Cl-doped amorphous Ga-Zn-O (one Cl_O, Ga:Zn = 2:1), at an O site with original Ga–O bond lengths of 1.86, 1.92 and 2.02 Å; hybrid DFT (HSE06) (remark: a learned potential made the glass; not checked against measurements; one site in one model); reaction energy of filling the O vacancy (negative if favourable) (from ½Cl2, charge 0 when empty and +1 when filled, Fermi level at the conduction band minimum): -1.66 eV; reaction energy of filling the O vacancy (negative if favourable) (from ½Cl2, charge +2 when empty and +1 when filled, Fermi level at the conduction band minimum): -2.05 eV
(2×1)-reconstructed Si(100) surface with each dimer atom capped by a single H, band of the bend of SiH bonded to three Si (8 modes per cell) at the reacting site before the step Si-H* + SiCl4 → Si-SiCl3* + HCl, cell covering 1.2 square nanometres; DFT (PBEsol) (remark: not checked against measurements; rough, from few k-points); infrared intensity (per cell, summed over both in-plane directions): 2300 km/mol
one adsorbed Ir atom on a (111)-oriented Rh substrate compressed by 3% along both in-plane directions; DFT (PBEsol) (remark: the same calculation in r2SCAN+rVV10 missed its lab check on metal adatoms; functionals disagree on its spin); adsorption energy from the free atom (negative if bound): -5.749 eV
ZrSi<sub>2</sub>(001) surface Si vacancy (C49, Si/Zr-terminated), ideal, unreconstructed surface; DFT (PBEsol) (remark: the same calculation in r2SCAN missed its lab check on pure metals' adatoms; this ideal face wouldn't be stable in equilibrium); migration barrier (along [100]): 0.96 eV; activation energy of diffusion, formation plus migration (along [100], stoichiometric crystal at 300 °C): 1.93 eV; migration barrier counted from the lowest metastable state on its path (along [100]): 0.63 eV
NH<sub>2</sub>/NH-terminated amorphous Si<sub>3</sub>N<sub>4</sub> (4.3 NH<sub>2</sub>/nm², 4.3 NH/nm²), reaction N-H* + HfCp(NMe2)3 → N-Hf(C5H5)(NMe2)2* + HNMe2 (HfCp(NMe2)3 = (cyclopentadienyl)tris(dimethylamido)hafnium) at a full inhibitor layer of butylamine (bound by BuNH2 → C4H11N*; 1.7 per nm²), cell footprint 1.16 nm²; HSE06-D3(BJ)//r2SCAN+rVV10 (remark: not checked against measurements; its edge-sharing tetrahedra may be unusually reactive; one patch of a glass that a learned potential made; the separated products may be too high; the slab has a lower form); reaction energy (from the separated reactants to the separated products): -0.71 eV
ZrO<sub>2</sub>:Ca (Pca2₁, 3.12% cation-site substitution, 1.56% of O sites vacant for charge balance), fully relaxed, one Zr<sub>31</sub>CaO<sub>63</sub> special quasirandom structure (SQS), single-domain, x_1 along the long axis and x_3 along P, with P referenced to fluorite; r2SCAN+rVV10; clamped-ion piezoelectric constant e33: 0.61 C/m²; internal-strain part of the piezoelectric constant e33: -2.10 C/m²; clamped-ion elastic constant C33: 415 GPa
layered hexagonal (held flat) GaN with compensating vacancies on 4.17% of the cation sites and compensating vacancies on 4.17% of the N sites, no applied stress or strain, modeled with a Ga<sub>46</sub>N<sub>46</sub> cell; DFT (r2SCAN) (remark: not checked against measurements); energy relative to the wurtzite phase: 376.1 meV per formula unit
uncovered (110) face of molybdenum, F atom (in F5W; bonded to W, and to Mo of the surface; one of 4 alike) of the adsorbed product of the step WF6 → WF5* + F*, at a coverage of 0.89/nm²; RPBE ΔSCF on r2SCAN+rVV10 geometries (remark: its lab check passed, but had no case like this; the product may have lower forms); core-level F 1s binding energy (from the Fermi level, calibrated to one measured line): 684.65 eV
freestanding HfO<sub>2</sub> membrane with (-111) faces and 2 cation layers, derived from the monoclinic P21/c polymorph, bare surfaces; PBEsol in Quantum ESPRESSO on r2SCAN+rVV10 geometries (remark: not checked against measurements); surface energy (mean of both faces): 1.16 J/m2
bare NiSi(010), in the setting Pnma, whose b is the shortest axis, surface Ni atom (bonded to 4 Si, and to Cl of the adsorbate; 0.1 Å above the adsorbate-free surface's top heavy atom) beside intact adsorbed BCl3, coverage 0.89 per nm²; RPBE ΔSCF on r2SCAN+rVV10 geometries (remark: its lab check passed, but had no case like this; the thin slab distorts; the surface is metastable, as it has a lower form; at best metastable, as a reacted form is lower); core-level Ni 2p3/2 binding-energy shift (relative to the substrate's own line): -0.82 eV
N-doped amorphous In-Zn-O (one N_O, In:Zn = 2:1), O site with Zn–O = 1.90 Å and In–O = 2.05, 2.08 Å before defect formation; DFT (r2SCAN) (remark: a learned potential made the glass; not checked against measurements, and a related check on crystals missed; one site in one model; includes a lasting rearrangement of the glass); transition level above valence band (+1/-1): 0.64 eV
(CH3)2NNH2 on EtCp-precovered Ru(0001) (1.9 EtCp/nm²), 1.59 nm² cell; rev-vdW-DF2; net Bader charge on the adsorbate: 0.11 e; work function change on adsorption: -0.54 eV; highest harmonic wavenumber of the adsorbate: 3321 cm-1
gaseous P(CH3)3, 10 Pa in a N<sub>2</sub> background of 100 Pa; unimolecular rate theory on ωB97M-V//PBE0-D3(BJ) (remark: this method missed its lab check on main-group rates); log10 of an upper bound on the total one-step unimolecular decomposition rate in s⁻¹ (100 °C): -24.8; log10 of an upper bound on the total one-step unimolecular decomposition rate in s⁻¹ (200 °C): -15.5; log10 of an upper bound on the total one-step unimolecular decomposition rate in s⁻¹ (300 °C): -9.5; log10 of an upper bound on the total one-step unimolecular decomposition rate in s⁻¹ (400 °C): -5.3; temperature at which an upper bound on the total one-step unimolecular decomposition rate reaches 0.01 s⁻¹: 510 °C
gas-phase dissociation MeOCH2CH2OMe → CH3OCH2CH2 + OCH3, parent molecule: 1,2-dimethoxyethane; B2GP-PLYP-D3(BJ)//ωB97X-D3(BJ) (remark: not checked against measurements); bond dissociation energy at 0 K: 3.50 eV
an isolated pair of neutral He and In atoms, lowest electronic state found, relative to the separate atoms; scalar-relativistic CCSD(T) (remark: not checked against measurements); interaction energy (0.7 Å apart): 83.62 eV; interaction energy (0.8 Å apart): 53.99 eV; interaction energy (0.9 Å apart): 35.08 eV; interaction energy (1 Å apart): 22.88 eV; interaction energy (1.1 Å apart): 15.06 eV; interaction energy (1.2 Å apart): 10.05 eV
CH<sub>3</sub>CC* → CH<sub>2</sub>CC* + H* on Co/Si-terminated CoSi(100); harmonic transition-state theory on r2SCAN+rVV10//rev-vdW-DF2 (remark: the same calculation in rev-vdW-DF2 missed its lab check on barriers; the slab's lower magnetic state isn't used); log10 of the forward rate constant in s⁻¹ (200 °C): 5.0; log10 of the forward rate constant in s⁻¹ (300 °C): 6.3; log10 of the forward rate constant in s⁻¹ (400 °C): 7.2; log10 of the backward rate constant in s⁻¹ (300 °C, per site at unit coverages): 9.5